## MgCrO₄ [Cmcm, no. 63]
r2SCAN+U results
calculated min. direct gap: 2.76 eV

## CoAl₃O₆ [R3, no. 146]
HSE06 hybrid DFT results
calculated min. direct gap: 4.82 eV

## NiAs-type BaO [P6₃/mmc, no. 194]
HSE06 hybrid DFT results
calculated min. direct gap: 3.84 eV
measured: BaO (NaCl type, Fm-3m): smallest direct gap 3.98 eV (single crystal, 2 K, direct gap at X point)

## Mg₄SiS₆ [Cc, no. 9]
HSE06 hybrid DFT results
calculated min. direct gap: 3.81 eV